URuGa (space group P-62m) by r2SCAN -> V/N 18.3 Å³/atom
NaTaF6 (space group Fm-3m) by PBE -> G 9.3 GPa, Young's modulus (Y) 24 GPa
LiHgReO4 (space group F-43m) by r2SCAN -> ΔHf -1.65 eV atom⁻¹
BaV2O5F (space group P1) by r²SCAN+U -> ΔHf -2.86 eV atom⁻¹
ThMnNi4 (space group P63mc) by r2SCAN -> density 10.08 g/cm³, energy above the lowest-energy combination of other phases 78 meV per atom, crystal binding energy relative to isolated atoms 4.92 eV atom⁻¹, N(EF) 0.62 per eV per atom
CsFeWO5 (space group P31) by r²SCAN+rVV10 -> V/N 19.3 Å³/atom
BiInSe3 (space group R3m) by HSE06 -> calculated min. direct gap 1.27 eV
KAlH4P4O14 (space group P-1) by r²SCAN+rVV10 -> calculated min. direct gap 6.62 eV